DFT results

Crystal & Space group & Case & Theory & Remark & Result \\
\hline
chalcopyrite magnesium germanium diphosphide & - & substitutional silver impurity at the magnesium site (AgMg), 1 in 10 & MACE-MPA-0 (machine-learned potential) & - & substitutional energy 1.27 eV \\
MnFe2Co3 & Cmmm & (010) surface, 4.0 Å film & HSE06 & doubtful: the cells may be in different spin or electronic states, so their differences needn't come from the stated change & total magnetic moment per atom 2.62 μB per atom \\